Computed values

La5Te5S2 (C2/m) | r2SCAN+rVV10 | elastic stiffness constant C11: 83.1 GPa | elastic stiffness constant C12: 46.1 GPa | elastic stiffness constant C13: 40.2 GPa | elastic stiffness constant C22: 90.3 GPa | elastic stiffness constant C23: 34.6 GPa | elastic stiffness constant C33: 85.8 GPa
ScNiZn2 (Cmcm) | r2SCAN | elastic stiffness constant C11: 133 GPa | elastic stiffness constant C12: 91.2 GPa | elastic stiffness constant C13: 114 GPa | elastic stiffness constant C22: 155 GPa | elastic stiffness constant C23: 75.8 GPa | elastic stiffness constant C33: 132 GPa
LiSrGaN2 (C2/m) | r2SCAN | elastic stiffness constant C44: 61.8 GPa | elastic stiffness constant C55: 66.6 GPa | elastic stiffness constant C66: 78.7 GPa | elastic stiffness constant C15: 0.3 GPa | elastic stiffness constant C25: 4.1 GPa | elastic stiffness constant C35: -10.4 GPa
Sc3Zn4Ga2 (C2/m) | r2SCAN | elastic stiffness constant C11: 180 GPa | elastic stiffness constant C12: 48.7 GPa | elastic stiffness constant C13: 40.7 GPa | elastic stiffness constant C22: 203 GPa | elastic stiffness constant C23: 46.9 GPa | elastic stiffness constant C33: 166 GPa
YMn6Al6 (Imm2) | r2SCAN | elastic stiffness constant C11: 241 GPa | elastic stiffness constant C12: 20.4 GPa | elastic stiffness constant C13: 29.2 GPa | elastic stiffness constant C22: 210 GPa | elastic stiffness constant C23: 38.8 GPa | elastic stiffness constant C33: 168 GPa
LaRh3Cu2 (P6/mmm) | r2SCAN | elastic stiffness constant C11: 237 GPa | elastic stiffness constant C12: 130 GPa | elastic stiffness constant C13: 103 GPa | elastic stiffness constant C33: 247 GPa | elastic stiffness constant C44: 64.1 GPa
C6H8AgBrN2 (P21/c) | r2SCAN+rVV10 | elastic stiffness constant C46: -0.1 GPa
Ga3AlN4 (Cm) | r2SCAN | elastic stiffness constant C46: -7.3 GPa
CuAlGe2S6 (C2/c) | r2SCAN | elastic stiffness constant C46: 5.2 GPa
BaAu2SiSe3S (P1) | r2SCAN+rVV10 | elastic stiffness constant C45: -0.7 GPa | elastic stiffness constant C46: 0.6 GPa | elastic stiffness constant C56: -3.0 GPa
calcium titanium phosphate (R-3) | r2SCAN | elastic stiffness constant C15: -1.1 GPa
Ba3ZnSi2 (P21/c) | r2SCAN | elastic stiffness constant C44: 9.9 GPa | elastic stiffness constant C55: 10.4 GPa | elastic stiffness constant C66: 13.5 GPa | elastic stiffness constant C15: -1.4 GPa | elastic stiffness constant C25: 2.4 GPa | elastic stiffness constant C35: -1.9 GPa
lithium hexafluoromanganate(IV) (P-3m1) | r2SCAN+U | elastic stiffness constant C11: 111 GPa | elastic stiffness constant C12: 29.6 GPa | elastic stiffness constant C13: 28.7 GPa | elastic stiffness constant C33: 98.5 GPa | elastic stiffness constant C44: 28.5 GPa | elastic stiffness constant C14: 1.2 GPa
PdSnF6 (R-3) | r2SCAN | elastic stiffness constant C15: -8.1 GPa
La2Fe2B2C (C2/m) | r2SCAN | elastic stiffness constant C11: 216 GPa | elastic stiffness constant C12: 55.4 GPa | elastic stiffness constant C13: 52.4 GPa | elastic stiffness constant C22: 198 GPa | elastic stiffness constant C23: 52.8 GPa | elastic stiffness constant C33: 139 GPa
Hf2ZnN (Cmcm) | r2SCAN | elastic stiffness constant C44: 84.9 GPa | elastic stiffness constant C55: 114 GPa | elastic stiffness constant C66: 107 GPa